Simulation summary

At the AMSET without the carriers' screening of phonons (r2SCAN's bands fitted to HSE06's, with spin-orbit coupling) level, IrSbTe (space group P213, no. 198) (temperature: 600, bands: hse06, carriers: holes, doping: 19) shows a p-type Seebeck coefficient S (10¹⁹ cm⁻³, 600 K, AMSET) of 454 uV/K, a maximum p-type power factor at 600 K from AMSET of 96.3 μW/(cm K²), a maximum p-type power factor along the best axis at 600 K from AMSET of 96.3 μW/(cm K²), an AMSET peak σS² along the most favorable axis divided by σS² along the least favorable axis at equal p-type doping and 600 K of 1.0 and a maximum p-type thermoelectric figure of merit at 600 K (assumed κL) of 2.26. At the r2SCAN+rVV10 level, YSc2Te (space group Cmcm) (remark: the magnetic order is undecided) shows a net magnetic moment μ of 0.2 μ_B/atom. At the r2SCAN+rVV10 level, the (10-11) surface of SbTe2 (space group P-3m1) (remark: perhaps lowered by a distortion) shows a γ_surf of 0.3 J m⁻². At the r²SCAN level, Bi4Sb3Te (space group Pm, no. 6) shows a plasma frequency anisotropy ωp,mid/ωp,max along the principal axes of 0.79, a solar absorptivity of a planar surface of 13 %, a Q_LSP (−ε′/ε″) at 1550 nm of 0.00, a power reflection coefficient at 1550 nm of 78 % and a polarization contrast in reflectance at 1550 nm of 11 points. At the GGA-PBEsol level, H2Sn3Ti7 (space group Cmmm, no. 65) shows a shear modulus μ of 55 GPa and an E-modulus of 144 GPa. At the r2SCAN+rVV10 level, a (0 1 0)-oriented AgInMg2S4 surface (space group Pmn21, no. 31) shows a γ_surf of 0.7 J m⁻². At the DD-r2SCANH with spin-orbit coupling level, O6Si2Zr (space group C2/c, no. 15) shows an Eg^dir − Eg (DD-r2SCANH) of 0.11 eV. At the r²SCAN level, AgAu5Si (space group P4/mmm, no. 123) shows a width of the spectral range with hyperbolic behavior of 0.00 eV, a CIELAB chroma of 13, a L* value of 88, a CIELAB a* of 1, a b* component in CIE L*a*b* color space of 13 and a minimum plasma frequency over polarization directions of 7.21 eV.